Computed values

- CGeSi$_2$ (space group Cm, no. 8): mBEEF energy of mixing from SiC and SiGe in the P63mc structure 274.4 meV/atom